RbNbBr6 (space group F-43m) by the Bethe-Salpeter equation (on r2SCAN's bands) => total oscillator strength of the lowest bright exciton 1.11 per nm³, E(S1) − E(T1) 234.5 meV, Bethe-Salpeter binding energy Eb of the first singlet exciton 1.180 eV, energy offset ΔE of the lowest optically bright exciton from the lowest singlet state 575 meV
VNICl3 (space group P-1) by the Bethe-Salpeter equation (on r2SCAN's bands) => total oscillator strength of the lowest bright exciton 0.25 per nm³, E(S1) − E(T1) 240.6 meV, Bethe-Salpeter binding energy Eb of the first singlet exciton 1.122 eV, energy offset ΔE of the lowest optically bright exciton from the lowest singlet state 660 meV
MoO2Cl2·H2O (space group Pmn2_1) by the Bethe-Salpeter equation (on r2SCAN's bands) => total oscillator strength of the lowest bright exciton 0.21 per nm³, E(S1) − E(T1) 319.4 meV, polarization-maximized oscillator strength of the lowest bright excitonic transition 0.6 per nm³, Bethe-Salpeter binding energy Eb of the first singlet exciton 1.368 eV, energy offset ΔE of the lowest optically bright exciton from the lowest singlet state 241 meV, energy of the first non-dark singlet exciton relative to the lowest singlet 104 meV
KAgCrO4 (space group P6_3) by the Bethe-Salpeter equation (on r2SCAN's bands) => total oscillator strength of the lowest bright exciton 0.38 per nm³, E(S1) − E(T1) 268.5 meV, polarization-maximized oscillator strength of the lowest bright excitonic transition 0.6 per nm³, Bethe-Salpeter binding energy Eb of the first singlet exciton 1.512 eV, energy offset ΔE of the lowest optically bright exciton from the lowest singlet state 1 meV
Hg2SO4 (space group P2/c) by the Bethe-Salpeter equation (on r2SCAN's bands) => total oscillator strength of the lowest bright exciton 2.39 per nm³, E(S1) − E(T1) 471.3 meV, polarization-maximized oscillator strength of the lowest bright excitonic transition 7.2 per nm³, Bethe-Salpeter binding energy Eb of the first singlet exciton 0.511 eV, energy offset ΔE of the lowest optically bright exciton from the lowest singlet state 169 meV
ordered Cs0.5Rb0.5Cl (space group P4/mmm) by the Bethe-Salpeter equation (on r2SCAN's bands) => total oscillator strength of the lowest bright exciton 1.08 per nm³, E(S1) − E(T1) 115.0 meV, polarization-maximized oscillator strength of the lowest bright excitonic transition 1.6 per nm³, Bethe-Salpeter binding energy Eb of the first singlet exciton 0.902 eV, energy offset ΔE of the lowest optically bright exciton from the lowest singlet state 0.000 meV, energy of the first non-dark singlet exciton relative to the lowest singlet 0.000 meV
Na5Co2Al3O10 (space group C2/m) by the Bethe-Salpeter equation (on r2SCAN's bands) => total oscillator strength of the lowest bright exciton 0.18 per nm³, E(S1) − E(T1) 718.1 meV, polarization-maximized oscillator strength of the lowest bright excitonic transition 0.5 per nm³, Bethe-Salpeter binding energy Eb of the first singlet exciton 2.711 eV, energy offset ΔE of the lowest optically bright exciton from the lowest singlet state 1526 meV, energy of the first non-dark singlet exciton relative to the lowest singlet 1176 meV
KSrCeSbO6 (space group F-43m) by the Bethe-Salpeter equation (on r2SCAN's bands) => total oscillator strength of the lowest bright exciton 0.98 per nm³, E(S1) − E(T1) 4.0 meV, Bethe-Salpeter binding energy Eb of the first singlet exciton 1.103 eV, energy offset ΔE of the lowest optically bright exciton from the lowest singlet state 376 meV
LiC5O4N2H3·H2O (space group P1) by the Bethe-Salpeter equation (on r2SCAN's bands) => total oscillator strength of the lowest bright exciton 0.95 per nm³, E(S1) − E(T1) 901.3 meV, polarization-maximized oscillator strength of the lowest bright excitonic transition 2.8 per nm³, Bethe-Salpeter binding energy Eb of the first singlet exciton 2.269 eV, E(first bright exciton) − E(S1) 593 meV
K2TeI2Br4 (space group I4/m) by the Bethe-Salpeter equation (on r2SCAN's bands) => total oscillator strength of the lowest bright exciton 0.26 per nm³, E(S1) − E(T1) 859.5 meV, Bethe-Salpeter binding energy Eb of the first singlet exciton 0.580 eV, energy offset ΔE of the lowest optically bright exciton from the lowest singlet state 0.000 meV
ordered Mg3.5Hg0.5Ta2O9 (space group P3) by the Bethe-Salpeter equation (on r2SCAN's bands) => total oscillator strength of the lowest bright exciton 0.47 per nm³, E(S1) − E(T1) 370.8 meV, polarization-maximized oscillator strength of the lowest bright excitonic transition 0.7 per nm³, Bethe-Salpeter binding energy Eb of the first singlet exciton 0.591 eV, energy offset ΔE of the lowest optically bright exciton from the lowest singlet state 0.000 meV, energy of the first non-dark singlet exciton relative to the lowest singlet 0.000 meV
H20Si17O7F14 (space group P1) by the Bethe-Salpeter equation (on r2SCAN's bands) => total oscillator strength of the lowest bright exciton 4.41 per nm³, E(S1) − E(T1) 462.5 meV, polarization-maximized oscillator strength of the lowest bright excitonic transition 13.2 per nm³, Bethe-Salpeter binding energy Eb of the first singlet exciton 1.417 eV, energy offset ΔE of the lowest optically bright exciton from the lowest singlet state 0.000 meV, energy of the first non-dark singlet exciton relative to the lowest singlet 0.000 meV